Computed values

formula	system	theory	remark	potential energy U, with U = 0 for the slab at rest and the projectile infinitely far away [eV]
F-bearing amorphous SiO2, rearranged	one impact of a neutral 25 eV Ar atom, perpendicular incidence, target point 0.1 Å from the highest Si, line 0.89 Å from F lying 0.8 Å above the top and 0.10 Å from Si lying 0.4 Å below the top, substrate at 0 K, snapshot at the projectile's force maximum	PBEsol on r2SCAN geometries	not checked against measurements; one trajectory, not a mean; a learned potential made the glass	6.65
β-Si3N4(0001) carrying 6.0 Si–H/nm² and 6.0 NH/nm²	one impact of a neutral 25 eV Ar atom, perpendicular incidence, target point 0.1 Å from the highest Si, line 0.90 Å from H lying 1.0 Å above the top and 0.10 Å from Si lying 0.1 Å below the top, substrate at 0 K, snapshot at the projectile's force maximum	RPBE on r2SCAN geometries	not checked against measurements; one trajectory, not a mean	15.25
clean Si(100) surface with the p(2×2) buckled-dimer reconstruction	one impact of a neutral 25 eV Kr atom, 0 K slab, normal-incidence trajectory whose line lies 1.79 Å from one Si at the top and 0.84 Å from another Si 1.4 Å under the top, taken at the projectile's force maximum	DFT (r2SCAN)	not checked against measurements; one trajectory, not a mean	7.63